Computed values

Calculations on ordered GaTe$_{0.25}$Se$_{0.5}$S$_{0.25}$ in P2/m with rev-vdW-DF2 yield a formation energy from the elements of -0.52 eV atom⁻¹.
With PET-OMat-S (machine-learned potential), we obtain for PtCo5Al6 in Cmmm a formation energy from the elements of -0.65 eV atom⁻¹.
With DFT-PBEsol, we obtain for In$_5$GaAs$_2$Sb$_4$ in Cm a formation energy from the elements of -0.10 eV atom⁻¹.
Calculations on Ti$_3$Ir$_2$NiGaSi$_2$ in Amm2 with DFT-r2SCAN yield a formation energy from the elements of -0.82 eV atom⁻¹.
With DFT-r2SCAN, we obtain for TlHF$_2$ in I4/mcm a formation energy from the elements of -1.83 eV atom⁻¹.
With DFT-PBEsol, we obtain for Ni$_4$Al in I4/m a formation energy from the elements of -0.33 eV atom⁻¹.
With rMS-RPBEl, we obtain for Mg$_7$In$_2$Ga$_2$ in C2/m (remark: doubtful: it includes the strain energy of another functional's geometry) a formation energy from the elements of -0.09 eV atom⁻¹.
With vdW-DF3-opt1, we obtain for ordered Hg$_{0.4}$Zn$_{0.6}$S$_{0.8}$Se$_{0.2}$ in I$\bar{4}$m2 (remark: doubtful: it includes the strain energy of another functional's geometry) a formation energy from the elements of -0.56 eV atom⁻¹.
With DFT-HSE06, we obtain for Ir$_4$Co$_6$NiPtAl$_4$ in Fmmm (remark: doubtful: it includes the strain energy of another functional's geometry) a formation energy from the elements of -0.52 eV atom⁻¹.
Experimentally, PdHg (P4/mmm) has a formation enthalpy of -11.3 kcal/mol. With DFT-PBEsol, we obtain for PdHg in P213 a formation energy from the elements of -0.16 eV atom⁻¹.
Calculations on Ba$_2$PtSi in Amm2 with r²SCAN+SOC (remark: doubtful: it includes the strain energy of another functional's geometry) yield a formation energy from the elements of -0.74 eV atom⁻¹.
Calculations on YbNi$_2$Ge$_2$ in I4/mmm with DFT-r2SCAN (remark: doubtful) yield a formation energy from the elements of -0.63 eV atom⁻¹.
With DFT-PBEsol, we obtain for Ag2FeCuAs2O8 in P-4 a formation energy from the elements of -0.85 eV atom⁻¹.
With DFT-PBEsol, we obtain for 6H-barium ruthenium trioxide a formation energy from the elements of -1.94 eV atom⁻¹.
Calculations on Zn10STe9 in Cm with DFT-r2SCAN yield a formation energy from the elements of -0.58 eV atom⁻¹.
With PET-OMat-S (machine-learned potential), we obtain for Mn$_4$Co$_5$Ni in P4/mmm a formation energy from the elements of 0.00 eV atom⁻¹.